Within r²SCAN ΔSCF on r²SCAN+rVV10 geometries, a C atom (bonded to H, 2 C and Ru, and to Co of the surface) of intact adsorbed RuCp2 on clean Co(0001) surface (adsorption density 1.19 nm⁻²) (remark: its lab check passed, but had no case like this; partly dissociated, with a bond stretched by over 18%; at best metastable, as a reacted form is lower) is found to have a BE(C 1s) relative to the Fermi edge with single-line experimental calibration of 284.15 eV.

Within PBEsol ΔSCF on r²SCAN+rVV10 geometries, a C atom (bonded to H and 2 O) of intact adsorbed HCOOH on Si0.5Ge0.5(100)-p(2×2) (clean, asymmetric-dimer model) (adsorption density 0.82 nm⁻²) (remark: one random arrangement of the alloy; less sure, as electrons probably drifted into a level that the hole pulls down) is found to have a BE(C 1s) relative to E_vac of the surface prior to adsorption (single-line experimental calibration) of 292.86 eV.

A C atom (bonded to O and Co, and to 2 Si and Ti of the surface; one of 4 alike) of intact adsorbed dicobalt hexacarbonyl tert-butylacetylene on bare, unpassivated (001) surface of the C54 polymorph of TiSi2 (adsorption density 0.64 nm⁻²) was studied in PBEsol ΔSCF on r²SCAN+rVV10 geometries (remark: its lab check passed, but had no case like this; the thin slab distorts; the surface is metastable, as it has a lower form; partly dissociated, with a bond stretched by over 18%), where its BE(C 1s) relative to the Fermi edge with single-line experimental calibration equals 284.76 eV.

Within PBEsol ΔSCF on r²SCAN+rVV10 geometries, a C atom (in CO2; bonded to 2 O, and to N of the surface) of reacted CO2 (turned into CH2NO2 (with NH2 from the slab, on Hf)) on amino-functionalized (001) facet of monoclinic-phase HfO2, carrying 3.8 NH2 bridges and 3.8 OH bridges per nm² (adsorption density 0.95 nm⁻²) (remark: its lab check passed, but had no case like this; the surface is metastable, as it has a lower form; other products may be lower; less sure, as electrons probably drifted into a level that the hole pulls down) is found to have a BE(C 1s) relative to E_vac of the surface prior to adsorption (single-line experimental calibration) of 294.01 eV.

Within RPBE ΔSCF on r²SCAN+rVV10 geometries, a C atom (bonded to H, C and Co, and to 2 Rh of the surface) of intact adsorbed dicobalt hexacarbonyl tert-butylacetylene on clean Rh(111) surface (adsorption density 1.01 nm⁻²) (remark: its lab check passed, but had no case like this; partly dissociated, with a bond stretched by over 18%; at best metastable, as a reacted form is lower) is found to have a BE(C 1s) relative to the Fermi edge with single-line experimental calibration of 284.06 eV.

Within HSE06 ΔSCF on r²SCAN+rVV10 geometries, a C atom (in C12H29N3Ta; bonded to 3 H and C; C-C 1.52 Å; one of 6 alike) of reacted Ta(NtBu)(NEt2)3 (split into C12H29N3Ta (on O and Zr) and C4H10N (on Zr)) on bare monoclinic ZrO2(-111) (coverage 0.56 per nm²) (remark: its lab check passed, but had no case like this; other products may be lower) is found to have a BE(C 1s) relative to E_vac of the surface prior to adsorption (single-line experimental calibration) of 290.43 eV.

Within HSE06 ΔSCF on r²SCAN+rVV10 geometries, a C atom (bonded to H, O and 2 C) of intact adsorbed AlMe2(OiPr) on OH- and NH-covered beta-phase Si3N4(0001) (6.0 and 6.0 per nm², respectively) (adsorption density 0.67 nm⁻²) (remark: its lab check passed, but had no case like this; the surface is metastable, as it has a lower form) is found to have a BE(C 1s) relative to E_vac of the surface prior to adsorption (single-line experimental calibration) of 291.75 eV.

Within RPBE ΔSCF on r²SCAN+rVV10 geometries, a C atom (in C10H9Co2O4; bonded to O and Co, and to Ir of the surface; one of 2 alike) of reacted dicobalt hexacarbonyl tert-butylacetylene (split into C10H9Co2O4 (on Ir), 2 × CO (on Ir) and H (on Ir)) on clean Ir(111) surface (adsorption density 0.63 nm⁻²) (remark: its lab check passed, but had no case like this; other products may be lower) is found to have a BE(C 1s) relative to the Fermi edge with single-line experimental calibration of 285.50 eV.

A C atom (in CH3O; bonded to 3 H and O) of the adsorbed product of the step MeOH → OMe* + H* (MeOH dissociates at a bond to H) on bare wurtzite ZnO(10-10) (coverage 0.75 per nm²) was studied in HSE06 ΔSCF on r²SCAN+rVV10 geometries (remark: the product may have lower forms), where its BE(C 1s) relative to E_vac of the surface prior to adsorption (single-line experimental calibration) equals 290.91 eV.

A C atom (bonded to 3 H and N; one of 4 alike) of intact adsorbed SiMe2(NMe2)2 on clean Pd(111) surface (adsorption density 0.95 nm⁻²) was studied in RPBE ΔSCF on r²SCAN+rVV10 geometries (remark: its lab check passed, but had no case like this), where its BE(C 1s) relative to the Fermi edge with single-line experimental calibration equals 285.41 eV.

A C atom (bonded to 3 H and C; one of 6 alike) of intact adsorbed Ga(iPr)3 on low-cristobalite SiO2 (101) facet terminated by single silanols at 4.9/nm² (adsorption density 0.61 nm⁻²) was studied in r²SCAN ΔSCF on r²SCAN+rVV10 geometries (remark: its lab check passed, but had no case like this), where its BE(C 1s) relative to E_vac of the surface prior to adsorption (single-line experimental calibration) equals 289.38 eV.

A C atom (bonded to 3 H and C) of intact adsorbed BuPO3H2 on bare Mo(110) (coverage 0.65 per nm²) was studied in r²SCAN ΔSCF on r²SCAN+rVV10 geometries (remark: its lab check passed, but had no case like this), where its BE(C 1s) relative to the Fermi edge with single-line experimental calibration equals 284.73 eV.

Within HSE06 ΔSCF on r²SCAN+rVV10 geometries, a C atom (bonded to 2 C and Si) of intact adsorbed SiPh(OMe)3 on amorphous Al2O3 with 7.2 OH groups/nm² (adsorption density 0.45 nm⁻²) (remark: its lab check passed, but had no case like this; one small patch, and a learned potential made the glass; the surface is metastable, as it has a lower form) is found to have a BE(C 1s) relative to E_vac of the surface prior to adsorption (single-line experimental calibration) of 289.87 eV.

Within PBEsol ΔSCF on r²SCAN+rVV10 geometries, a C atom (bonded to 3 H and C) of intact adsorbed RuCpEt(CO)2 on clean W(110) surface (adsorption density 0.88 nm⁻²) (remark: its lab check passed, but had no case like this) is found to have a BE(C 1s) relative to the Fermi edge with single-line experimental calibration of 284.56 eV.

Within r²SCAN ΔSCF on r²SCAN+rVV10 geometries, a C atom (in C12H29N3Ta; bonded to N and 3 C) of the adsorbed product of the step O-H* + Ta(NtBu)(NEt2)3 → O-Ta(NtBu)(NEt2)2* + HNEt2 on amorphous Ta2O5 with 4.7 OH groups/nm² (adsorption density 0.79 nm⁻²) (remark: its lab check passed, but had no case like this; one small patch, and a learned potential made the glass; the surface is metastable, as it has a lower form; the product may have lower forms) is found to have a BE(C 1s) relative to E_vac of the surface prior to adsorption (single-line experimental calibration) of 289.85 eV.

A C atom (in C2H3O2; bonded to 2 O and C) of the adsorbed product of the step OH* + AcOH → OAc* + H2O on hydroxylated rutile SnO2(110) slab, 4.7 terminal OH and 4.7 μ-OH per nm² (adsorption density 0.78 nm⁻²) was studied in r²SCAN ΔSCF on r²SCAN+rVV10 geometries (remark: its lab check passed, but had no case like this; the product may have lower forms), where its BE(C 1s) relative to E_vac of the surface prior to adsorption (single-line experimental calibration) equals 293.97 eV.

A C atom (in C4H13N2Si; bonded to 3 H and N; one of 4 alike) of the adsorbed product of the step O-H* + SiH(NMe2)3 → O-SiH(NMe2)2* + HNMe2 on Ge(100)-(2×1), with one OH and one H on each dimer, and every OH on the same side of the row (coverage 0.78 per nm²) was studied in r²SCAN ΔSCF on r²SCAN+rVV10 geometries (remark: its lab check passed, but had no case like this; the product may have lower forms), where its BE(C 1s) relative to E_vac of the surface prior to adsorption (single-line experimental calibration) equals 290.59 eV.

A C atom (in C5H9N2, which has no bond to the surface; bonded to H and 2 N) of reacted 1,3-dimethylimidazol-2-ylidene (turned into C5H9N2 (with H from the slab, with no bond to the surface)) on hydroxylated anatase TiO2(001) slab with 4.7 terminally bound OH per nm² of surface (adsorption density 0.78 nm⁻²) was studied in HSE06 ΔSCF on r²SCAN+rVV10 geometries (remark: the real surface's full reconstruction is left out; other products may be lower), where its BE(C 1s) relative to E_vac of the surface prior to adsorption (single-line experimental calibration) equals 293.61 eV.

A C atom (bonded to 3 H and N; one of 6 alike) of intact adsorbed SiH(NMe2)3 on pristine GaAs (110) facet (adsorption density 0.74 nm⁻²) was studied in PBEsol ΔSCF on r²SCAN+rVV10 geometries (remark: its lab check passed, but had no case like this), where its BE(C 1s) relative to E_vac of the surface prior to adsorption (single-line experimental calibration) equals 291.11 eV.

Within r²SCAN ΔSCF on r²SCAN+rVV10 geometries, a surface C atom (bonded to 3 Si, and to C of the adsorbate; level with the adsorbate-free surface's top heavy atom) beside intact adsorbed pyridine on unterminated 4H-SiC(11-20) surface (adsorption density 0.93 nm⁻²) is found to have a BE(C 1s) relative to E_vac of the surface prior to adsorption (single-line experimental calibration) of 288.42 eV, a C 1s relative binding energy (substrate line set to zero) of 0.61 eV, a C 1s CLS in the initial-state approximation, relative to the substrate peak of 0.55 eV and a final-state contribution to the C 1s core-level shift relative to the substrate peak of 0.06 eV.

A C atom (bonded to 3 H and N; one of 4 alike) of intact adsorbed Hf(NEtMe)4 on distorted cubic TaN(100) without adsorbates (adsorption density 0.65 nm⁻²) was studied in r²SCAN ΔSCF on r²SCAN+rVV10 geometries (remark: its lab check passed, but had no case like this; the thin slab distorts; the surface is metastable, as it has a lower form; the slab is probably too thin, so it may be 0.4 eV off; the hole is probably overscreened in this small cell), where its BE(C 1s) relative to the Fermi edge with single-line experimental calibration equals 286.29 eV.

Within PBEsol ΔSCF on r²SCAN+rVV10 geometries, a C atom (bonded to H, 2 C and Ru, and to Ni of the surface) of intact adsorbed Ru(EtCp)2 on bare NiSi(010), in the setting Pnma, whose b is the shortest axis (coverage 0.44 per nm²) (remark: its lab check passed, but had no case like this; the thin slab distorts; the surface is metastable, as it has a lower form; partly dissociated, with a bond stretched by over 18%) is found to have a BE(C 1s) relative to the Fermi edge with single-line experimental calibration of 284.73 eV.

A C atom (bonded to 3 H and N; one of 4 alike) of intact adsorbed SiMe2(NMe2)2 on clean Cu(100) surface (adsorption density 0.99 nm⁻²) was studied in r²SCAN ΔSCF on r²SCAN+rVV10 geometries (remark: its lab check passed, but had no case like this; the hole is probably overscreened in this small cell), where its BE(C 1s) relative to the Fermi edge with single-line experimental calibration equals 286.05 eV.

A C atom (bonded to H and 2 O, and to O of the surface) of intact adsorbed HCOOH on bare hexagonal La2O3(0001) (coverage 0.83 per nm²) was studied in PBEsol ΔSCF on r²SCAN+rVV10 geometries (remark: its lab check passed, but had no case like this; at best metastable, as a reacted form is lower; a bond of the surface opens; a little less sure, as it converged slowly), where its BE(C 1s) relative to E_vac of the surface prior to adsorption (single-line experimental calibration) equals 293.03 eV.

A C atom (in C2H6In; bonded to 3 H and In; one of 2 alike) of reacted InMe3 (split into C2H7InO (with OH from the slab, with no bond to the surface) and CH3 (on Si)) on Si(111) with a full monolayer of OH in on-top sites (adsorption density 0.87 nm⁻²) was studied in HSE06 ΔSCF on r²SCAN+rVV10 geometries (remark: its lab check passed, but had no case like this; an idealized termination; other products may be lower), where its BE(C 1s) relative to E_vac of the surface prior to adsorption (single-line experimental calibration) equals 289.05 eV.

Within PBEsol ΔSCF on r²SCAN+rVV10 geometries, a C atom (in C2H5Zn; bonded to 3 H and C) of the adsorbed product of the step N-H* + ZnEt2 → N-ZnEt* + C2H6 on TiN(111) with a full NH adlayer extending the nitrogen sublattice (adsorption density 1.08 nm⁻²) (remark: its lab check passed, but had no case like this; an idealized termination; the product may have lower forms; the hole is probably overscreened in this small cell) is found to have a BE(C 1s) relative to the Fermi edge with single-line experimental calibration of 285.75 eV.

A C atom (in C3H9Si; bonded to 3 H and Si; one of 3 alike) of reacted SiHMe3 (split into C3H9Si (on O) and OH (with O from the slab, with no bond to the surface)) on pristine Cu2O (111) facet (adsorption density 0.81 nm⁻²) was studied in r²SCAN ΔSCF on r²SCAN+rVV10 geometries (remark: its lab check passed, but had no case like this; another termination may be more stable; the surface is metastable, as it has a lower form; includes a rearrangement of the slab; other products may be lower), where its BE(C 1s) relative to E_vac of the surface prior to adsorption (single-line experimental calibration) equals 289.46 eV.

A C atom (in C2H5O; bonded to 3 H and C) of reacted EtOH (split into C2H5O (on C) and H (on C)) on bare (100) face of diamond, reconstructed 2×1 with symmetric dimers (adsorption density 0.99 nm⁻²) was studied in PBEsol ΔSCF on r²SCAN+rVV10 geometries (remark: other products may be lower), where its BE(C 1s) relative to E_vac of the surface prior to adsorption (single-line experimental calibration) equals 290.38 eV and its C 1s relative binding energy (substrate line set to zero) equals -0.68 eV.

A C atom (in C12H9Co2O6; bonded to O and Co, and to Ru of the surface) of reacted dicobalt hexacarbonyl tert-butylacetylene (split into C12H9Co2O6 (on O and Ru) and H (on Ru)) on (2×2)-O/Ru(0001) (0.25 ML, hcp hollow) (adsorption density 0.57 nm⁻²) was studied in RPBE ΔSCF on r²SCAN+rVV10 geometries (remark: its lab check passed, but had no case like this; other products may be lower), where its BE(C 1s) relative to the Fermi edge with single-line experimental calibration equals 285.48 eV.

Within RPBE ΔSCF on r²SCAN+rVV10 geometries, a C atom (bonded to H and 2 C, and to Ni of the surface) of adsorbed MgCp2 (with a ligand detached from its metal) on bare NiAl(110) (coverage 1.08 per nm²) (remark: its lab check passed, but had no case like this; partly dissociated, with a bond stretched by over 18%) is found to have a BE(C 1s) relative to the Fermi edge with single-line experimental calibration of 284.04 eV.

Within r²SCAN ΔSCF on r²SCAN+rVV10 geometries, a C atom (in CH3; bonded to 3 H, and to Ga of the surface) of reacted Pt(MeCp)Me3 (split into C8H13Pt (on Ga and N) and CH3 (on Ga)) on bare GaN(10-10) (coverage 1.01 per nm²) (remark: its lab check passed, but had no case like this; other products may be lower) is found to have a BE(C 1s) relative to E_vac of the surface prior to adsorption (single-line experimental calibration) of 288.46 eV.